When Fe7WNi2 (Amm2) is calculated with EAM (force field) (remark: doubtful: it relaxed to a cell whose proportions differ from the given one's by over 8%), the G_Hill is 70.44 GPa, the modulus of elasticity (Hill average) is 185.7 GPa, the highest phonon frequency at q = 0 for the cell used in the calculation is 322.7 cm⁻¹, the enthalpy of mixing ΔH_mix from the Fmmm end members Fe4Ni and W4Ni is -21.44 meV/atom, the ν_H is 0.318 and the polycrystalline longitudinal sound velocity is 5.269 km s⁻¹. We ran SevenNet-0 (machine-learned potential) on Fe2Mn2NaKAs4 (#35) and found that its G_Hill is 16.86 GPa, its modulus of elasticity (Hill average) is 44.75 GPa, its highest phonon frequency at q = 0 for the cell used in the calculation is 301.0 cm⁻¹ and its enthalpy of mixing ΔH_mix from the Cmme end members KMnFeAs2 and NaMnFeAs2 is 11.33 meV/atom. When NbAg2LiS4 (#111) is calculated with PBEsol, the G_Hill is 10.77 GPa, the modulus of elasticity (Hill average) is 27.63 GPa, the highest phonon frequency at q = 0 for the cell used in the calculation is 442.3 cm⁻¹, the ν_H is 0.282, the polycrystalline longitudinal sound velocity is 3.179 km s⁻¹ and the shear sound speed (polycrystalline) is 1.751 km s⁻¹. When In4Ga4Sb7As (Pm) is calculated with PET-MAD-S 1.6 (machine-learned potential), the G_Hill is 24.39 GPa, the modulus of elasticity (Hill average) is 62.17 GPa, the highest phonon frequency at q = 0 for the cell used in the calculation is 218.9 cm⁻¹, the enthalpy of mixing ΔH_mix from the R3m end members InGaSb2 and InGaAs2 is 19.81 meV/atom, the ν_H is 0.275 and the Vickers hardness predicted by an empirical model is 3.682 GPa.